1. HgBeSe2 (I-42d): DD-r²SCANH with spin-orbit coupling DD-r2SCANH minimum direct gap minus fundamental gap 0.00 eV
2. spinel CdSc2Se4: DD-r²SCANH with spin-orbit coupling DD-r2SCANH minimum direct gap minus fundamental gap 0.00 eV
3. YMoN3 (C2/c): DD-r²SCANH with spin-orbit coupling DD-r2SCANH minimum direct gap minus fundamental gap 0.22 eV
4. KYGeS4 (P2_1): DD-r²SCANH with spin-orbit coupling DD-r2SCANH minimum direct gap minus fundamental gap 0.01 eV
5. delafossite CuRhO2 (R-3m): DD-r²SCANH with spin-orbit coupling DD-r2SCANH minimum direct gap minus fundamental gap 0.60 eV
6. AlSiSe3 (R-3): DD-r²SCANH with spin-orbit coupling DD-r2SCANH minimum direct gap minus fundamental gap 0.33 eV
7. wadeite-type K2Si4O9: DD-r²SCANH DD-r2SCANH minimum direct gap minus fundamental gap 0.37 eV
8. SiNCl (Pca2_1): DD-r²SCANH DD-r2SCANH minimum direct gap minus fundamental gap 0.00 eV
9. ferroelectric PbBi2Nb2O9: DD-r²SCANH with spin-orbit coupling DD-r2SCANH minimum direct gap minus fundamental gap 0.45 eV
10. ordered Mg0.2Zn0.8S (P3m1): DD-r²SCANH with spin-orbit coupling DD-r2SCANH minimum direct gap minus fundamental gap 0.00 eV
11. Ca4Nb2O9 (P-3c1): DD-r²SCANH with spin-orbit coupling DD-r2SCANH minimum direct gap minus fundamental gap 0.03 eV
12. Na2Sr2Si5O13 (P-1): DD-r²SCANH with spin-orbit coupling DD-r2SCANH minimum direct gap minus fundamental gap 0.00 eV
13. Ga2SiTe (I-42d): DD-r²SCANH with spin-orbit coupling DD-r2SCANH minimum direct gap minus fundamental gap 0.13 eV
14. Zn3MoN4 (Pmn21): DD-r²SCANH with spin-orbit coupling DD-r2SCANH minimum direct gap minus fundamental gap 0.28 eV
15. ordered Mg0.5Zn0.5Se (Pmn2_1): DD-r²SCANH with spin-orbit coupling DD-r2SCANH minimum direct gap minus fundamental gap 0.00 eV
16. Aurivillius-phase BaBi2Ta2O9 (I4/mmm): DD-r²SCANH with spin-orbit coupling DD-r2SCANH minimum direct gap minus fundamental gap 0.27 eV
17. AlAsO4 (P3_121): DD-r²SCANH with spin-orbit coupling DD-r2SCANH minimum direct gap minus fundamental gap 0.08 eV
18. Ag2ZnSiTe4 (I-4): DD-r²SCANH with spin-orbit coupling DD-r2SCANH minimum direct gap minus fundamental gap 0.00 eV
19. Sr3Sn2O7 (Cmc2_1): DD-r²SCANH with spin-orbit coupling DD-r2SCANH minimum direct gap minus fundamental gap 0.14 eV
20. Y3AlSe6 (Cmc2_1): DD-r²SCANH with spin-orbit coupling DD-r2SCANH minimum direct gap minus fundamental gap 0.02 eV
21. RaCaDy4O8 (Pmc2_1): DD-r²SCANH (remark: 4f levels left out) DD-r2SCANH minimum direct gap minus fundamental gap 0.00 eV
22. Ga2AlN3 (Cmc2_1): DD-r²SCANH with spin-orbit coupling DD-r2SCANH minimum direct gap minus fundamental gap 0.00 eV
23. SiSeS (P2_1/c): DD-r²SCANH with spin-orbit coupling DD-r2SCANH minimum direct gap minus fundamental gap 0.02 eV
24. CeHf3O8 (P1): DD-r²SCANH with spin-orbit coupling DD-r2SCANH minimum direct gap minus fundamental gap 0.05 eV